Computed values

Task: estimate the r2SCAN with HSE06 band edges result for a H_i center in SrNH [#62] (in the growth limit that most favours this defect) (remark: further charges may be stable).
Answer: E_f(q = +1, E_F = E_VBM) -0.96 eV and E_f(q = -1, E_F = E_VBM) 3.48 eV

Task: estimate the HSE06 result for the H_i–V_O pair in theta-Al2O3 (remark: the atom fills the vacancy).
Answer: E(+1/+3) - E_VBM 1.92 eV, E_CBM - E(+1/+3) 4.65 eV, E(-1/+1) - E_VBM 5.41 eV and E_CBM - E(-1/+1) 1.16 eV

Task: estimate the r2SCAN result for a (010)-oriented surface of double perovskite LiSm2OsO6 (terminated by O over O, from the bulk band edges) (remark: 4f levels left out).
Answer: conduction band minimum below the vacuum level 4.19 eV

Task: estimate the HSE06 result for Tl(IO3)3 [R-3].
Answer: calculated E_g (1L) 3.95 eV